- triclinic CaBi₆O₂₀As₄ (P-1): r²SCAN shifted to the HSE06 gap zero-frequency electronic refractive index 2.07, ε_∞ 4.27, 589 nm refractive index 2.12, long-wavelength Δn 0.039, birefringence at 589 nm 0.045, Abbe number V_d 28
- cubic ZnRa₂TeO₆ (Fm-3m): r2SCAN highest ν_NQR(O) 2.60 MHz
- orthorhombic ThPdBaSe₃ (Cmcm): r²SCAN+rVV10 occupation n_5p per Ba atom 6.0, band center ε_5p − E_VBM of occupied Ba states -13.39 eV, occupation n_4d per Pd atom 9.3, band center ε_4d − E_VBM of occupied Pd states -2.11 eV, occupation n_6d per Th atom 2.4, occupation n_5f per Th atom 0.6
- InAsS3 (Cmc21): r²SCAN+rVV10 shifted to the HSE06 gap calculated onset–gap separation (E_onset − E_gap) 0.62 eV, direct absorption onset at α = 10 μm⁻¹ 2.42 eV, direct-transition absorption coefficient α(589 nm) 0.65 per μm, theoretical maximum power conversion efficiency of a 0.5 μm thick solar cell from direct absorption 12.9 %
- monoclinic CrTlRb₂Br₆ (P2₁/c): r²SCAN+U+rVV10 E(VB) − E(VB−1) in the spin channel of the valence-band maximum 0.00 eV
- BaAsO3 (P1): r2SCAN C24 -4.1 GPa, C25 -0.2 GPa, C26 -1.7 GPa, C34 -9.1 GPa, C35 7.9 GPa, C36 -5.3 GPa
- Ba3In2 (C2/c): r2SCAN plasma frequency 1.51 eV, rms electron group velocity at E_F 2.36 ×10⁵ m/s, figure of merit ρ_0λ 55.0 ×10⁻¹⁶ Ω m², smallest principal plasma frequency 1.30 eV, plasma frequency along the direction where it is highest 1.67 eV, best-axis ρλ 46.4 ×10⁻¹⁶ Ω m²
- monoclinic Ga₂CuCa₈ (C2/m): r2SCAN average Bader volume of Ca 19.3 Å3, average Bader volume of Cu 63.6 Å3, average Bader volume of Ga 59.1 Å3
- monoclinic AuSc₅ (C2/m): r2SCAN D(E_F) 0.87 per eV per atom
- triclinic AgCu₄Pt (P-1): r2SCAN occupation n_5d per Pt atom 9.3, centroid of the occupied Pt 5d PDOS (E_F = 0) -3.13 eV, occupation n_3d per Cu atom 9.8, centroid of the occupied Cu 3d PDOS (E_F = 0) -2.63 eV, occupation n_4d per Ag atom 9.8, centroid of the occupied Ag 4d PDOS (E_F = 0) -5.17 eV
- monoclinic Mg₂K₂S₃ (C2/c): r²SCAN+rVV10 energy above the convex hull 5 meV atom⁻¹, cohesion energy 3.67 eV per atom, mass density 2.10 g cm⁻³
- monoclinic Mo₂LaO₇F (P2/c): r2SCAN C44 36.1 GPa, C55 15.6 GPa, C66 7.3 GPa, C15 0.4 GPa, C25 0.4 GPa, C35 -5.7 GPa
- monoclinic Sn₄Mg₂Sr (C2/c): HSE06 calculated VBM–CBM gap 0.0 eV
- LaY2Rh (Cmcm): r2SCAN local magnetic moment on La 0.07 μ_B, local magnetic moment on Y 0.10 μ_B
- monoclinic In₂K₂Te₃ (C2/m): r²SCAN+rVV10 cell volume per atom 37 A^3/atom
- Tm2Si2O7 (P-1): r2SCAN C44 36.4 GPa, C55 62.1 GPa, C66 61.6 GPa, C14 -1.3 GPa, C15 21.0 GPa, C16 11.6 GPa
- orthorhombic AlYb₂Ge₃ (Pnma): r2SCAN occupation n_5d per Yb atom 1.8, centroid of the occupied Yb 5d PDOS (E_F = 0) -3.83 eV, occupation n_4f per Yb atom 13.7, centroid of the occupied Yb 4f PDOS (E_F = 0) -0.29 eV, occupation n_3p per Al atom 1.9, centroid of the occupied Al 3p PDOS (E_F = 0) -4.33 eV
- orthorhombic Sn₃Ni₅Sr (Cmcm): r2SCAN calculated VBM–CBM gap 0.0 eV
- monoclinic Cu₁₇Ca₇O₂₄ (Pm): r2SCAN incompressibility 72 GPa
- triclinic CuBiRbBr₆ (P1): r²SCAN+U+rVV10 d_NN(Cu–Br) 2.43 Å, d_NN(Bi–Br) 2.74 Å, d_NN(Rb–Br) 3.36 Å
- triclinic In₂TlF₄ (P1): r2SCAN average Bader volume of Tl 28.3 Å3, average Bader volume of In 22.0 Å3, average Bader volume of F 15.0 Å3
- orthorhombic Pt₂Rh₃V₃ (Pmmm): r2SCAN (remark: metallic, and in good metals electrons carry most of the heat) bulk/shear modulus ratio 1.63, longitudinal wave speed c_L 5.62 km/s, transverse elastic wave velocity v_t 3.27 km/s, average speed of sound 3.62 km/s, θ_D 449 K, minimum phonon thermal conductivity 1.2 W m⁻¹ K⁻¹
- orthorhombic Pd₂MgCa₂ (Immm): r2SCAN D(E_F) 0.41 per eV per atom
- VWIr6 (P-6m2): r2SCAN d_NN(Ir–Ir) 2.69 Å, d_NN(V–Ir) 2.69 Å, d_NN(W–Ir) 2.70 Å
- Y2RuIrGe2 (Pmc21): r2SCAN average Bader volume of Y 14.8 Å3, average Bader volume of Ru 21.5 Å3, average Bader volume of Ir 24.4 Å3, average Bader volume of Ge 18.2 Å3
- monoclinic Al₂Zr₆S (P2₁/c): r2SCAN D(E_F) 0.86 per eV per atom
- monoclinic CrPb₂SrCl₈ (P2/m): r²SCAN+U+rVV10 calculated VBM–CBM gap 1.5 eV
- YCuGa3 (I4mm): r2SCAN bulk resistivity times mean free path along the axis where the product is largest 25.6 ×10⁻¹⁶ Ω m²
- orthorhombic InAu₄Sc (Cmmm): r2SCAN d_NN(Au–In) 2.89 Å, d_NN(Sc–Au) 2.89 Å
- monoclinic GeNb₂Se₆ (C2/m): r²SCAN+rVV10 interband ε_2 at 0.5 eV 9.7, interband ε_2 at 0.75 eV 6.5, interband ε_2 at 1 eV 9.7, interband ε_2 at 1.25 eV 10, interband ε_2 at 1.5 eV 13, interband ε_2 at 2 eV 10
- monoclinic SrUO₈Te₂ (C2/m): r²SCAN+rVV10 N_V (300 K) 1.5e+20 cm^-3, splitting of the top two valence bands 0.32 eV
- monoclinic KF₂ (C2): r²SCAN shifted to the HSE06 gap zero-frequency electronic refractive index 1.46, ε_∞ 2.14, 589 nm refractive index 1.49, long-wavelength Δn 0.217, birefringence at 589 nm 0.254, Abbe number V_d 20